Crystal	System	Theory	Remark	Energy of the highest filled state with respect to the polar Pca2_1 film's, with the anions as the alignment reference [eV]	Conduction-band-minimum shift from the polar Pca21 film's value, anion-aligned [eV]
Ge-substituted Hf0.5Zr0.5O2 (monoclinic, P21/c) with a Ge cation fraction of 6.25%	clamped to the polar phase's (001) plane at +2% biaxial strain, in its own lowest orientation, one quasi-random Hf15Zr15Ge2O64 cell	HSE06 on r²SCAN+rVV10 geometries	not checked against measurements	0.05	-0.26
t-Hf0.5Zr0.5O2:La (P42/nmc) with 6.25% La on the cation sublattice and 1.56% charge-compensating V_O on the O sublattice	clamped to the polar phase's (001) plane at -2% biaxial strain, in its own lowest orientation, one quasi-random Hf15Zr15La2O63 cell	HSE06 on r²SCAN+rVV10 geometries	not checked against measurements	-0.02	0.31
ZrO2:Ba (3.12 cat%) in the monoclinic P21/c phase with compensating V_O on 1.56% of sites	clamped to the polar phase's (111) plane at +2% biaxial strain, in its own lowest orientation, one quasi-random Zr31BaO63 cell	HSE06 on r²SCAN+rVV10 geometries	not checked against measurements	-0.06	-0.03
polar orthorhombic (Pca21) ZrO2 with Mg on 3.12% of the cation sites and compensating vacancies on 1.56% of the O sites	clamped to the polar phase's (111) plane at -2% biaxial strain, in its own lowest orientation, one quasi-random Zr31MgO63 cell	HSE06 on r²SCAN+rVV10 geometries	not checked against measurements	0.00	0.00
Pbcn-phase HfO2 with Si substituting 6.25% of the cations	clamped to the polar phase's (001) plane at 0% biaxial strain, in its own lowest orientation, one quasi-random Hf30Si2O64 cell	HSE06 on r²SCAN+rVV10 geometries	not checked against measurements	-0.09	-0.26
tetragonal ZrO2:Si (P42/nmc, Si at 6.25% of cations)	clamped to the polar phase's (111) plane at -2% biaxial strain, in its own lowest orientation, one quasi-random Zr30Si2O64 cell	HSE06 on r²SCAN+rVV10 geometries	not checked against measurements; the polar phase is strongly distorted	-0.14	0.06
monoclinic (P21/c) Hf0.5Zr0.5O2 with Ca on 3.12% of the cation sites and compensating vacancies on 1.56% of the O sites	clamped to the polar phase's (001) plane at -1% biaxial strain, in its own lowest orientation, one quasi-random Zr16Hf15CaO63 cell	HSE06 on r²SCAN+rVV10 geometries	not checked against measurements	-0.08	0.13
monoclinic (P21/c) HfO2 with Al on 6.25% of the cation sites and compensating vacancies on 1.56% of the O sites	clamped to the polar phase's (001) plane at 0% biaxial strain, in its own lowest orientation, one quasi-random Hf30Al2O63 cell	HSE06 on r²SCAN+rVV10 geometries	not checked against measurements	-0.02	0.29
antipolar orthorhombic (Pbca) Hf0.5Zr0.5O2 with Y on 6.25% of the cation sites and compensating vacancies on 1.56% of the O sites	clamped to the polar phase's (111) plane at 0% biaxial strain, in its own lowest orientation, one quasi-random Hf15Zr15Y2O63 cell	HSE06 on r²SCAN+rVV10 geometries	not checked against measurements	-0.10	0.05
t-Hf0.5Zr0.5O2:Ga (P42/nmc) with 6.25% Ga on the cation sublattice and 1.56% charge-compensating V_O on the O sublattice	clamped to the polar phase's (001) plane at -1% biaxial strain, in its own lowest orientation, one quasi-random Hf15Zr15Ga2O63 cell	HSE06 on r²SCAN+rVV10 geometries	not checked against measurements	-0.14	0.44
tetragonal (P42/nmc) Hf0.5Zr0.5O2 with Al on 6.25% of the cation sites and compensating vacancies on 1.56% of the O sites	clamped to the polar phase's (111) plane at +2% biaxial strain, in its own lowest orientation, one quasi-random Hf15Zr15Al2O63 cell	HSE06 on r²SCAN+rVV10 geometries	not checked against measurements; the tetragonal cell is distorted, and is tetragonal only on average	-0.10	0.46
tetragonal Hf0.5Zr0.5O2:Ce (P42/nmc, Ce at 6.25% of cations)	clamped to the polar phase's (001) plane at -1% biaxial strain, in its own lowest orientation, one quasi-random Hf15Zr15Ce2O64 cell	HSE06 on r²SCAN+rVV10 geometries	not checked against measurements	-0.20	0.05
oxygen-deficient HfO2 in the antipolar Pbca phase, with 3.12% of oxygen sites empty and no charge compensation	clamped to the polar phase's (001) plane at 0% biaxial strain, in its own lowest orientation, Hf32O62 cell	HSE06 on r²SCAN+rVV10 geometries	not checked against measurements	-0.02	0.06
antipolar orthorhombic (Pbca) HfO2 with Ba on 3.12% of the cation sites and compensating vacancies on 1.56% of the O sites	clamped to the polar phase's (111) plane at 0% biaxial strain, in its own lowest orientation, one quasi-random Hf31BaO63 cell	HSE06 on r²SCAN+rVV10 geometries	not checked against measurements	-0.09	0.16
polar o-ZrO2 with 6.25% of the cations replaced by Ce	clamped to the polar phase's (111) plane at +3% biaxial strain, in its own lowest orientation, one quasi-random Zr30Ce2O64 cell	HSE06 on r²SCAN+rVV10 geometries	not checked against measurements	0.00	0.00